Calculated properties

MACE-MPA-0 (machine-learned potential) gives TaNb3O10 [Pm] (remark: doubtful) a mixing energy relative to Ta$_{2}$O$_{5}$ and Nb$_{2}$O$_{5}$ in the Pmmn structure of 2.891 meV per atom.